Computed values

rev-vdW-DF2 predicts that CH3N adsorbed on Al/Cu-terminated η2-CuAl(001) (axes b < c < a) has a shortest N–Al bond length between adsorbate and surface of 1.88 Å, a length of the longest C-H bond within the adsorbed species of 1.12 Å and a r(C–N) within the adsorbate of 1.45 Å.
rev-vdW-DF2 gives CH3NH/NiAl(100) (Al-terminated) a shortest N–Al bond length between adsorbate and surface of 2.01 Å, a r(C–H) within the adsorbate of 1.10 Å, a r(C–N) within the adsorbate of 1.48 Å and a r(N–H) within the adsorbate of 1.03 Å.
rev-vdW-DF2 predicts that NH/Ni2Al3(10-11) (Al-terminated) has a shortest N–Al bond length between adsorbate and surface of 1.96 Å and a r(N–H) within the adsorbate of 1.03 Å.
rev-vdW-DF2 predicts that atomic N adsorbed on Al/Co-terminated CoAl(110) precovered with 14.3 Al per nm² (0.91 nm² cell) (remark: the surface itself rearranges) has a shortest N–Al bond length between adsorbate and surface of 1.84 Å.